B2GP-PLYP-D3(BJ)//ωB97X-D3(BJ) predicts that dissociative electron ionisation of an isolated SiHCl2 molecule into SiHCl⁺, atomic chlorine and 2 outgoing electrons (remark: not checked against measurements) has a reaction threshold energy from thermochemistry at 0 K of 12.38 eV. r²SCAN-D4//ωB97X-D3(BJ) gives the TeO + F⁻ channel of DEA to gaseous TeOF (remark: not checked against measurements) a reaction threshold energy from thermochemistry at 0 K of 0.42 eV. PBE0-D3(BJ)//ωB97X-D3(BJ) predicts that the gas-phase dissociative ionization e⁻ + AlEt2Cl → AlEtCl + C2H5⁺ + 2 e⁻ (remark: not checked against measurements) has a reaction threshold energy from thermochemistry at 0 K of 11.25 eV. r²SCAN-D4//ωB97X-D3(BJ) gives the gas-phase dissociative electron attachment e⁻ + SiF2(OEt) → SiF2⁻ + OEt (remark: not checked against measurements; a structure keeps a stray imaginary mode) a reaction threshold energy from thermochemistry at 0 K of 2.46 eV. B2GP-PLYP-D3(BJ)//ωB97X-D3(BJ) gives the gas-phase dissociative ionization e⁻ + GaMe(iBu) → GaMe + iBu⁺ (rearranged) + 2 e⁻ (remark: not checked against measurements) a reaction threshold energy from thermochemistry at 0 K of 7.76 eV. ωB97M-V//ωB97X-D3(BJ) gives the gas-phase dissociative ionization e⁻ + YCp2 → YCp + Cp⁺ + 2 e⁻ (remark: not checked against measurements; a ground state's spin is unsure) a reaction threshold energy from thermochemistry at 0 K of 12.42 eV. ωB97M-V//ωB97X-D3(BJ) predicts that the gas-phase ion-pair formation e⁻ + ZrF3(NMe2) → ZrF2(NMe2)⁺ + F⁻ + e⁻ (remark: not checked against measurements) has a reaction threshold energy from thermochemistry at 0 K of 9.99 eV. r²SCAN-D4//ωB97X-D3(BJ) gives the electron-induced fragmentation of a free Ga(OAc)3 molecule into Ga(OAc)2 + OAc⁺ + 2e⁻ with the ion in a rearranged structure (remark: not checked against measurements) a reaction threshold energy from thermochemistry at 0 K of 12.26 eV. ωB97M-V//ωB97X-D3(BJ) gives the gas-phase dissociative ionization e⁻ + SiBr(NMe2)3 → SiBr(NMe2)2⁺ + NMe2 + 2 e⁻ (remark: not checked against measurements) a reaction threshold energy from thermochemistry at 0 K of 9.93 eV. PBE0-D3(BJ)//ωB97X-D3(BJ) gives dissociative electron attachment to gas-phase RhCl(NH2) forming NH2⁻ and RhCl (remark: not checked against measurements; a ground state's spin is unsure) a reaction threshold energy from thermochemistry at 0 K of 1.89 eV. CCSD(T)//ωB97X-D3(BJ) gives the appearance of Br⁺ from gaseous AlF2Br under electron impact (co-products: AlF2 + 2 e⁻) (remark: not checked against measurements) a reaction threshold energy from thermochemistry at 0 K of 15.95 eV. r²SCAN-D4//ωB97X-D3(BJ) gives the gas-phase dissociative ionization e⁻ + Ni(CO)3(PH3) → Ni(CO)3⁺ + PH3 + 2 e⁻ (remark: not checked against measurements; the double hybrid and the other functionals disagree) a reaction threshold energy from thermochemistry at 0 K of 9.77 eV. PBE0-D3(BJ)//ωB97X-D3(BJ) gives the gas-phase dissociative ionization e⁻ + AlCpH2 → AlCpH⁺ + H + 2 e⁻ (remark: not checked against measurements) a reaction threshold energy from thermochemistry at 0 K of 8.56 eV. ωB97M-V//ωB97X-D3(BJ) gives the NbO2⁺ + OH⁻ channel in the electron-impact ion-pair dissociation of gas-phase NbO2(OH) (remark: not checked against measurements) a reaction threshold energy from thermochemistry at 0 K of 11.06 eV. B2GP-PLYP-D3(BJ)//ωB97X-D3(BJ) gives the gas-phase dissociative ionization e⁻ + Fe(dmbd)(CO)2 → Fe(CO)2⁺ + dmbd + 2 e⁻ (dmbd: 2,3-dimethylbutadiene) (remark: not checked against measurements; a ground state's spin is unsure; spin-contaminated) a reaction threshold energy from thermochemistry at 0 K of 8.37 eV. ωB97M-V//ωB97X-D3(BJ) predicts that the reaction ZrH3Cl(g) + e⁻ → ZrH3⁻(g) + Cl(g) (remark: not checked against measurements; a ground state's spin is unsure) has a reaction threshold energy from thermochemistry at 0 K of 4.55 eV.